Simulation summary

Compound	Case	Theory	Remark	F 1s core-level shift with respect to F_O in the +1 charge state [eV]
corundum (Al2O3)	Cl_O–F_O center, charge 0, atom: F with 2 Al at 1.75 to 1.88 Å and 2 O at 2.28 Å, part of the defect	HSE06 ΔSCF on r2SCAN geometries	such values missed their lab check, which had only other elements	-2.77